Calculated properties

At the LAK level, CsI (Fm-3m) (-3% biaxial strain in the (001) plane) shows an energy relative to the unstrained cell of 12.92 meV/atom and a mean in-plane stress, positive in tension of -1.256 GPa.
According to PET-OMAD-S+D3(BJ) (machine-learned potential), NaBiSSe (I41md) (-1.5% biaxial strain in the (110) plane, other dimensions held) has an energy relative to the unstrained cell of 3.798 meV/atom and a mean in-plane stress, positive in tension of -1.838 GPa.